Task: estimate the r2SCAN result for CaAu2Ge2 (space group I4/mmm) (r2SCAN structure).
Answer: average Fermi velocity 10.0 ×10⁵ m/s

Task: estimate the r2SCAN+rVV10 result for one He atom in non-crystalline SiO₂ (most favorable site in one cell, center to nearest glass atom 3.03 Å before insertion, shortest contact after insertion 3.04 Å for He–O) (remark: not checked against measurements; a learned potential made the glass).
Answer: solution energy (relative to the free gas, negative if bound) -0.04 eV and ZPE correction to E_sol 0.01 eV

Q: What does ωB97M-V//ωB97X-D3(BJ) give for the gas-phase silylation Cu(acac)2 + SiH4 → Cu(SiH3)(acac) + Hacac (Hacac: acetylacetone (enol), acac: acetylacetonate) (remark: not checked against measurements)?
A: The enthalpy of activation at 298 K (doublet pathway, from separated reactants) is 152.0 kJ mol⁻¹.

Task: estimate the RPBE result for interstitial C solute at the θ-CuAl₂ symmetric tilt grain boundary with boundary plane (112) and tilt axis [11̄0] (1.21 solute atoms/nm²) (remark: not checked against measurements; may include another fault beside the boundary; a lower structure may exist).
Answer: segregation energy from the same sort of site in bulk CuAl₂ (negative if bound) at the most stable site -0.28 eV

Q: What does DD-PBE0 on HSE06 geometries give for the O_{As}-Va_{Ga} associate in zincblende gallium arsenide (charge -1, spin 1/2, about Cs symmetry, nucleus: Ga with 4 As at 2.44 to 2.47 Å, 2.44 Å from the atom with the most spin, mean of 2 alike) (remark: the isotropic part lacks core polarization)?
A: The A_iso(⁶⁹Ga) is -22.9 MHz and the Ga-69 dipolar hyperfine constant A_dip (A∥ = A_iso + 2A_dip) is 1.76 MHz.

Task: estimate the HISS result for an O vacancy in amorphous In-Zn oxide (In:Zn = 2:1) (remark: a learned potential made the glass; not checked against measurements).
Answer: standard deviation over samples of the long-range migration barrier from the deepest site, charge +2 0.22 eV

Task: estimate the transition-state theory on r2SCAN+rVV10 result for the reaction MeSO3H → O3SMe* + H* (by O-H scission; MeSO3H = methanesulfonic acid) on amorphous HfO₂ film surface with an areal OH density of 6.7/nm² (1.19 nm² surface unit cell, gas-phase pressure of 10 Pa) (remark: this method missed its lab check on sticking probabilities; no saddle was found; one patch of a glass that a learned potential made; the product can fall back, so it assumes a further step that takes 1 s).
Answer: log10 of the net rate per site in s⁻¹ at 150 °C, for this reaction in the absence of competing ones 4.4, log10 of the net rate per site in s⁻¹ at 250 °C, for this reaction in the absence of competing ones 4.4, log10 of the net rate per site in s⁻¹ at 350 °C, for this reaction in the absence of competing ones 2.7 and log10 of the net rate per site in s⁻¹ at 450 °C, for this reaction in the absence of competing ones 0.4

Task: estimate the B2GP-PLYP-D3(BJ)//ωB97X-D3(BJ) result for the gas-phase electron-impact dissociative ionization NiOF + e⁻ → O⁺ + NiF + 2e⁻ (remark: not checked against measurements).
Answer: thermochemical threshold E_th(0 K) 17.58 eV

Task: estimate the r2SCAN (VASP) result for substitutional Bi on the Sb site at the (111) intrinsic stacking fault in cubic indium antimonide (space group F4̄3m, no. 216) (net charge 0 e).
Answer: relaxation volume Ω_rel in the bulk-like region distant from the fault 5.4 Å^3

Q: What does rev-vdW-DF2 give for an ordered monolayer of the carboxylic acid C5H10O2 (R-COOH → RCOO* + H*, R = butyl, H* on a surface anion) on pristine (1̄11) facet of monoclinic-phase ZrO₂ (packing density 2.25 molecules/nm², 1 per supercell) (remark: this kind of calculation missed its lab check; such tilts were far too large)?
A: The cant angle of the chains from the surface normal is 95 degrees.

Task: estimate the LAK result for Y2CoGa8 (space group P4/mmm) (r2SCAN structure).
Answer: resistivity–mean free path product for transport along a, constant-λ approximation 11.7 ×10⁻¹⁶ Ω m², resistivity–mean free path product for transport along c, constant-λ approximation 32.8 ×10⁻¹⁶ Ω m² and resistivity × mean free path (constant MFP, based on direction-averaged conductivity) 14.8 ×10⁻¹⁶ Ω m²

Task: estimate the optB88-vdW//rev-vdW-DF2 result for the Langmuir–Hinshelwood step cyclo[CH(O)CHCH₂CHCHCH](a) + O(a) → cyclo[CH(O)CHCHCHCHCH](a) + OH(a) over Ir(111) (remark: the same calculation in rev-vdW-DF2 missed its lab check).
Answer: activation barrier from reactants adsorbed at infinite separation 1.59 eV

Task: estimate the PBEsol result for substitutional Mo on the W site at the 1/2⟨111⟩ screw dislocation in cubic tungsten (space group Im3̄m, no. 229) (dislocation with b = 1/2⟨111⟩ lying along ⟨111⟩, defect–image distance 8.2 Å along the line) (remark: the same calculation in r2SCAN missed its lab check).
Answer: binding energy to the dislocation (positive = attractive) 0.05 eV

Q: What does r2SCAN give for an O atom (bonded to 2 Ga and 1 Zn; 3.14 Å from the defect) at interstitial H (charge +1; as a hydroxyl; nearest metals Zn at 2.5 Å, Ga at 2.5 Å, Zn at 2.5 Å, Ga at 2.7 Å and Zn at 3.0 Å) in amorphous InGaZnO₄ with a low mass density of 5.53 g cm⁻³ (remark: such values missed their lab check; a learned potential made the glass)?
A: The electric quadrupole coupling constant C_Q of the O-17 nucleus is 5.35 MHz and the asymmetry parameter η of the electric field gradient tensor is 0.63.

Task: estimate the r2SCAN result for SiC (space group F-43m) (in shear on (111) along [1-10], other stresses relaxed).
Answer: min. phonon freq. (31.5% shear strain, small-supercell q-points, excl. Γ acoustic modes, imaginary if < 0) 7.19 THz

Task: estimate the RPBE//rev-vdW-DF2 result for the conversion of adsorbed Hf(NH₂)Br to adsorbed Hf(HBr)(NH) on the Hf/N-terminated HfN(100) surface (remark: this method puts whole depositions too far uphill; the program warned about an electronic state; a pose with a barely broken bond is lower).
Answer: energy of reaction with all species adsorbed separately 2.69 eV